Calculations on Ca2IrInC (P4/mmm) with r2SCAN meta-GGA yield an average net Bader charge per Ca atom of 1.38 e, an average net Bader charge per Ir atom of -0.76 e, an average net Bader charge per In atom of -0.75 e and an average net Bader charge per C atom of -1.24 e.
Calculations on GaTaFe2 (Fm-3m) with r2SCAN meta-GGA yield a shear modulus of 98.8 GPa, a Young's modulus of 246 GPa, a Poisson's ratio σ of 0.24, a density of 11.3 g cm⁻³, a K of 160 GPa and a universal elastic anisotropy index of 0.49.